Computed values

compound & space group & case & method & result \\
\hline
Ca6VO8 & Fm-3m & - & Meep, on r2SCAN with the gap of HSE06 & extinction ratio of the wire grid at 193 nm 9.1 dB; wire-grid polarizer transmittance at 193 nm 57 % \\
(011)-oriented BaZn2O3 surface & Immm & - & r2SCAN+rVV10 & ionisation energy 3.31 eV \\
Cd2Sn2AsP3 & C2 & temperature: 300, mass of: Cd, mass: 65.4 & Boltzmann equation in r2SCAN, with Cd's mass set to 65.4 & directionally averaged κ_L at 300 K from the r2SCAN phonon BTE with one element's mass altered 15.53 W/m·K; r2SCAN Boltzmann-transport lattice thermal conductivity κ_l along the best-conducting direction at 300 K after mass substitution on one element 16.78 W/m·K; r2SCAN BTE phonon thermal conductivity κ_ph in the direction of poorest heat conduction at 300 K, with one element assigned a different mass 14.19 W/m·K; ratio of maximum to minimum directional lattice thermal conductivity at 300 K from the Boltzmann transport equation with r2SCAN and an altered atomic mass for one element 1.18; mean phonon thermal conductivity of the isotopically pure crystal at 300 K from the Boltzmann transport equation in r2SCAN, with the mass of one element altered 15.94 W/m·K; average frequency-normalised phonon broadening at 300 K from Boltzmann transport in r2SCAN with a modified mass for one element 0.89 % \\
La5Zr3N8 & R-3m & - & r²SCAN & minimum over directions of the phonon-limited resistivity ρ at 300 K (r2SCAN, with SOC correction if any) 36.77 μΩ cm \\